{"formula": "Au3Ca2", "sg": "Immm, orthorhombic", "xc": "r²SCAN", "ε2^inter(3 eV)": 5.7, "ε2^inter(5 eV)": 5.2}
{"formula": "Sr4GeP4", "sg": "P42/nmc", "xc": "HSE", "calculated minimum vertical gap between the valence and conduction bands [eV]": 0.98, "calculated band gap with SOC [eV]": 0.96}
{"formula": "SrSnS2", "sg": "P21/c", "xc": "r2SCAN+rVV10", "average Bader volume of Sr [Å3]": 19.0, "average Bader volume of Sn [Å3]": 24.7, "average Bader volume of S [Å3]": 30.2}
{"formula": "AgTlSe", "sg": "Pnma, orthorhombic", "xc": "r²SCAN", "Tl 6s PDOS per atom integrated over occupied states": 1.8, "normalized first moment of the occupied Tl 6s projected density of states about the VBM [eV]": -4.99, "Tl 6p PDOS per atom integrated over occupied states": 1.2, "Ag 4d PDOS per atom integrated over occupied states": 9.8, "normalized first moment of the occupied Ag 4d projected density of states about the VBM [eV]": -3.78, "Se 4p PDOS per atom integrated over occupied states": 4.7}
{"formula": "InZn4Zr5", "sg": "P4/mmm, tetragonal", "xc": "r²SCAN", "ε2^inter(0.5 eV)": 48, "ε2^inter(0.75 eV)": 37, "ε2^inter(1 eV)": 34, "ε2^inter(1.25 eV)": 26, "ε2^inter(1.5 eV)": 26, "ε2^inter(2 eV)": 25}
{"formula": "Rh3Ca2Si5", "sg": "C2/c, monoclinic", "xc": "r²SCAN", "real part of the relative permittivity at 633 nm": 0.12, "imaginary part of the dielectric function at 633 nm": 16}
{"formula": "VZr11O24", "sg": "P1, triclinic", "xc": "r2SCAN+U", "average Bader volume of Zr [Å3]": 10.0, "average Bader volume of V [Å3]": 7.5, "average Bader volume of O [Å3]": 12.7}
{"formula": "Zn4Cu5", "sg": "I4/mmm, tetragonal", "xc": "r²SCAN", "real part of the relative permittivity at 633 nm": -14, "imaginary part of the dielectric function at 633 nm": 2.0}